Simulation summary

SiO2(101) (α-cristobalite, 4.9 single silanols/nm²), gain peak (mostly the O-H stretch of weakly hydrogen-bonded OH bonded to Si; the higher in wavenumber of 2 such) in the infrared difference spectrum (after less before, reacting groups only, field normal to the surface, 20 cm-1 line width) of the step O-MoCl4* + SiH4 → O-MoHCl3* + SiH3Cl (earlier: MoCl5 binds at O-H and loses Cl as HCl), 1.6 nm² per periodic cell by r2SCAN+rVV10 (remark: such values missed their lab check in r2SCAN+rVV10; noisy force constants; the product may have lower forms) -> harmonic wavenumber 3753 cm-1